DFT results

According to r²SCAN, diffusion of the pair of substitutional Sn and a vacancy on Si sites along the (112)[1-10] symmetric tilt grain boundary in C11b MoSi2 (remark: not checked against measurements) has a migration activation energy E_a,m parallel to [1-10] of 2.81 eV, a migration activation energy E_a,m parallel to [11-1] of 4.04 eV, a lowest-direction migration energy relative to bulk of 1.95 eV and a migration barrier in the easiest direction minus the bulk's, plus the segregation energy of -1.22 eV.